## CaSm (R-3m)
DFT (PBEsol) results
DOS within ~0.2 eV of EF: 5.015 states/eV per atom
mean Fermi velocity ⟨vF⟩: 0.765 10⁵ m/s
spin polarisation in the vicinity of the Fermi level: 81.39 %
largest atomic spin magnetic moment: 5.893 μ_B

## VNb2N3 (P-3m1), on the lattice of TiNb2N3
DFT (PBEsol) results
net spin moment: 0.00 μB per atom

## BaSc2ZrO6 (R32)
r2SCAN meta-GGA results
remark: doubtful
hole conductivity effective mass (directional harmonic mean): 1.032 m0

## ordered Mg0.5Zn0.5O (C2/m), +1% uniaxial strain along [010]
r2SCAN meta-GGA results
static dielectric constant ε0: 16.0

## Sr2HfZrO6 (P4/mmm), on the lattice of Ba2HfZrO6
DFT (PBEsol) results
calculated minimum direct band gap: 3.663 eV

## Sn2ZrTiO6 (R3m)
DFT (PBEsol) results
formation energy from the elements: -2.43 eV/atom

## Sn2Ge2SeTe3 (Cm)
DFT (PBE) results
average volume per atom: 29.6 Å^3/atom

## Se (C2/m)
r2SCAN+rVV10 results
remark: doubtful
DOS within ~0.2 eV of EF: 0.121 states/eV per atom